First-principles data

first transition state in the aqueous cleavage of the Si-O bond of Si(C2H5)(OH)2-OSiH3 (a cluster model of a low-k film or a silane's monolayer) by HF with H3O⁺, 3 further explicit waters, etchant at 1 mol/L, its parts already together, associative path; at this point: Si-F forms and 3 H transfers
functional: ωB97M-V/SMD//B3LYP-D4
Si-O Wiberg bond order (bond to the leaving group): 0.76
intrinsic atomic orbital charge on the central Si: 1.81 e
intrinsic atomic orbital charge on the leaving O: -1.00 e
Si-F Wiberg bond order (forming bond): 0.17